DFT results

Compound	Space group	System	Method	Remark	Surface formation energy [J/m^2]
orthorhombic SrAuIn(010) slab	Pnma, No. 62	7.1 Å film	LDA	doubtful: it includes the strain energy of another functional's geometry	1.08
tetragonal Rh3CoGa4(110) slab	P4/mmm, No. 123	4.2 Å film	r2SCAN	-	1.56
tetragonal Ba2Au5Ga(100) slab	I4mm, No. 107	13.0 Å film	optB88-vdW	doubtful: it includes the strain energy of another functional's geometry	0.78
SrZnGa	Imm2	(010) surface, 11.3 Å film	PBEsol	-	0.90
orthorhombic ScAgGa(100) slab	Immm, No. 71	8.9 Å film	vdW-DF2	doubtful: it includes the strain energy of another functional's geometry	0.89
Pd8AuZn2	C2/m	(100) surface, 13.1 Å film	r2SCAN	-	1.69
tetragonal Sc3Au2Cu(101) slab	P4/mmm, No. 123	12.6 Å film	MACE-MPA-0 (machine-learned potential)	-	1.30
MgCd3Te4	Cm	(010) surface, 4.6 Å film	r2SCAN+D3(BJ)-ATM	doubtful: it includes the strain energy of another functional's geometry	0.32
BaTlSb	P63mc	(10-10) surface, 12.6 Å film	r2SCAN	-	0.68
trigonal Mo2Al(10-11) slab	P-3m1, No. 164	11.0 Å film	EAM (force field)	-	2.24
tetragonal HfNi2B2(100) slab	I4/mmm, No. 139	8.5 Å film	HSEsol	doubtful: it includes the strain energy of another functional's geometry	3.48
tetragonal In3NSb2(100) slab	I-4m2, No. 119	4.2 Å film	PBEsol	-	0.33